When the (110) surface plane of Zr3FeN (space group Cmcm) (thickness t = 9.3 Å) is calculated with r2SCAN+rVV10, the calculated bandgap energy is 0.0 eV.
When a (100) film of HfRhPtIn (slab thickness of about 8 Å) is calculated with DFT-PBEsol, the calculated bandgap energy is 0.0 eV.
When AgInHfS3 (space group Cmcm) is calculated with DFT-HSE06, the calculated bandgap energy is 1.3 eV.
When the (100) surface plane of NbIr2Cu (space group I4/mmm) (thickness t = 7.9 Å) is calculated with DFT-HSE06, the calculated bandgap energy is 0.0 eV.
We ran DFT (LDA) on In2Te2S3 (space group C2/m) and found that its calculated bandgap energy is 0.5 eV.
When the (010) surface plane of SrMgAgAl2 (space group Imm2) (thickness t = 4.5 Å) is calculated with DFT-HSE06, the calculated bandgap energy is 0.0 eV.
When the (11-20) surface of Ru2CoNi3 (space group P3m1) (3.9 Å film) is calculated with DFT-HSE06, the calculated bandgap energy is 0.0 eV.
We ran DFT-HSE06 on chalcopyrite ZnSiAs2 and found that its calculated bandgap energy is 1.8 eV. In experiments on it, the band gap is 1.7 eV (chalcopyrite, 300 K, direct).
When the (010) surface plane of Ba6PtAs2 (space group C2/m) (thickness t = 9.2 Å) is calculated with DFT (LDA), the calculated bandgap energy is 0.0 eV.
When the (110) surface plane of Ba3O (space group Cmme) (thickness t = 12.0 Å) is calculated with DFT-PBEsol, the calculated bandgap energy is 0.0 eV.
When BaIr (space group R-3m) is calculated with HSEsol, the calculated bandgap energy is 0.0 eV.
When a (001) film of Au2Ag8Zn (about 12 Å thick (on the ordered crystal's own axes), with Cd for the outermost Ag) is calculated with DFT-PBEsol, the calculated bandgap energy is 0.0 eV.
When the (001) surface plane of La3PAs2 (space group Immm) (thickness t = 12.9 Å) is calculated with DFT (LDA), the calculated bandgap energy is 0.0 eV.
When the (010) surface plane of Ni3AgSn2Bi (space group Cm) (thickness t = 10.4 Å) is calculated with HISS, the calculated bandgap energy is 0.0 eV.
When the (100) surface plane of TiRh2Sn (space group I4/mmm) (thickness t = 4.1 Å) is calculated with DFT-HSE06, the calculated bandgap energy is 0.0 eV.
We ran DFT-r2SCAN on Ta8Rh2GaSn (space group P422) and found that its calculated bandgap energy is 0.0 eV.